compound, case, method, remark, result
surface reaction AlH(CH₃)₂* + TiI₄* → AlH(CH₃)₂I* + TiI₃* on the Al-terminated γ-TiAl(110) surface, -, RPBE//rev-vdW-DF2, "this method puts whole depositions too far uphill; may include the slab's own magnetism; an adsorbed state has a lower form, perhaps behind a barrier; an adsorbate has partly split", reaction energy (each species adsorbed separately) -0.78 eV
Rh(111) with 1.0 Cl per nm² on its terrace, "etch step *RhCl2 + *Cl → RhCl3(g) (the Rh is an adatom, and takes Cl from the terrace), 0.99 nm² cell", r2SCAN+rVV10, r2SCAN+rVV10's magnetism here may be an artefact, Bader charge of the reacting Cl atom at the transition state -0.47 e